First-principles data

r2SCAN predicts that Ca₂MgZn₂ (Immm) has a bulk modulus of 37 GPa.
r2SCAN gives Al2PuCmO6 (Cm) a volume of 10.6 Å³/atom.
HSE06 predicts that Ni₃Pt₅ (P4/mmm) has a calculated band gap of 0.00 eV.
r2SCAN gives CoAsP (P21/c) an electron mass (at 7° from the normal to the ab plane) of 0.72 m_e, an electron mass (at 7° from a) of 1.2 m_e and an electron mass (along b) of 3.2 m_e.
r2SCAN gives PSSc₄Se₂ (P2/m) a bulk modulus of 94 GPa.
r2SCAN+rVV10 predicts that CeP₂Rb₃Se₈ (P2₁/c) has an electrons per atom (filled shells, Rb 4p) of 6.0, a band centre from the valence band top (filled shells, Rb 4p) of -11.20 eV, an electrons per atom (filled shells, Ce 5d) of 1.8, an electrons per atom (filled shells, Ce 4f) of 1.2, a band centre from the valence band top (filled shells, Ce 4f) of -0.17 eV and an electrons per atom (filled shells, P 3p) of 2.9.
r2SCAN gives S₈V₄W (P6₃/mmc) a states at Fermi level with spin-orbit coupling of 0.10 per eV per atom and a cohesive energy with spin-orbit coupling of 4.80 eV/atom.
r2SCAN+rVV10 predicts that BiCl₆LiNa₂ (R3) has an electron density of states mass of 7.0 m_e, an effective density of conduction states at 300 K of 4.7e+20 per cm³, a distance to the next conduction band of 0.04 eV, a hole mass of 7.6 m_e, a hole density of states mass of 13 m_e and an effective density of valence states at 300 K of 1.2e+21 per cm³.
r2SCAN+rVV10 gives Ce₃S₈ScTl₃ (R-3m) an electrons per atom (filled shells, Sc 3d) of 1.5, an electrons per atom (filled shells, S 3p) of 4.6 and a band centre from the Fermi level (filled shells, S 3p) of -2.67 eV.
r2SCAN predicts that Ba₂Pd₅Sb (I4mm) has a volume of 24.9 Å³/atom.
r2SCAN+rVV10 predicts that Cl₆Cs₂Th (P-3m1) has a mean Bader basin volume (Cs) of 37.6 Å³, a mean Bader basin volume (Th) of 19.9 Å³ and a mean Bader basin volume (Cl) of 33.2 Å³.
r2SCAN gives Ca3Ni2Sn4 (C2/m) an interband ε2 (0.5 eV) of 34, an interband ε2 (0.75 eV) of 26, an interband ε2 (1 eV) of 21, an interband ε2 (1.25 eV) of 19, an interband ε2 (1.5 eV) of 18 and an interband ε2 (2 eV) of 17.
r2SCAN predicts that Al₂Eu₃P₄ (C2/c) has an elastic constant (C11) of 113 GPa, an elastic constant (C12) of 26.2 GPa, an elastic constant (C13) of 37.3 GPa, an elastic constant (C22) of 139 GPa, an elastic constant (C23) of 27.5 GPa and an elastic constant (C33) of 92.2 GPa.
r2SCAN gives Al₂Ga₂Nd (I4/mmm) a unscreened plasma energy of free electrons of 5.55 eV, a least unscreened plasma energy over polarisations of 5.05 eV, a lowest plasmon of 14.08 eV, a plasmonic quality −ε1/ε2 at 633 nm of 0.16, a sunlight absorbed by an opaque piece of 36 % and a daylight through a 10 nm film of 17 %.
HSE06 predicts that H₆IrLiTl₂ (P-3m1) has a calculated band gap of 2.47 eV.
r2SCAN gives GeS₂V (P6₃/mmc) a colour CIELAB (L*) of 78, a colour CIELAB (a*) of -6, a colour CIELAB (b*) of -2 and a colour CIELAB (C*) of 6.
r2SCAN predicts that Sr2PdRhO6 (C2/m) has a mean Bader basin volume (Sr) of 15.3 Å³, a mean Bader basin volume (Pd) of 11.2 Å³, a mean Bader basin volume (Rh) of 10.6 Å³ and a mean Bader basin volume (O) of 11.8 Å³.
r2SCAN predicts that CrIrNbTi (F-43m) has an interband ε2 (0.5 eV) of 32, an interband ε2 (0.75 eV) of 44, an interband ε2 (1 eV) of 36, an interband ε2 (1.25 eV) of 43, an interband ε2 (1.5 eV) of 53 and an interband ε2 (2 eV) of 41.
r2SCAN predicts that AgCu₃ (C2/m) has a mean Bader charge (Cu) of 0.04 e and a mean Bader charge (Ag) of -0.12 e.
r2SCAN gives recoil-free γ-ray resonance absorption by tin-119 in Ag₄Ge₂La₃Sn₂ (Immm) an isomer shift against CaSnO3 or SnO2 (Sn) of 1.79 mm/s, a quadrupole splitting (Sn) of 1.07 mm/s, a field gradient Vzz (Sn) of -11.7 ×10²¹ V/m² and a field gradient's asymmetry (Sn) of 0.83.
r2SCAN+U predicts that Cu₄Li₃NiO₈ (C2/m) has a field gradient Vzz (Ni) of -4.20 ×10²¹ V/m², a field gradient's asymmetry (Ni) of 0.19, a quadrupole coupling size (Ni) of 16.5 MHz and a highest NQR line (Ni) of 8.28 MHz.
r2SCAN predicts that AlLu₃O₆ (Cmc2₁) has an energy above hull of 30 meV/atom, a cohesive energy of 7.07 eV/atom and a density of 8.75 g/cm³.
r2SCAN predicts that Ca₂N₃Nb (C2/c) has an electron mass (at 10° from [10−1]) of 0.34 m_e, an electron mass (along b) of 0.86 m_e and an electron mass (at 23° from [101]) of 0.87 m_e.
r2SCAN+rVV10 gives BaNdAgS3 (Cmcm) a hole mass (along a) of 0.61 m_e, a hole mass (along c) of 1.1 m_e and a hole mass (along b) of 1.2 m_e.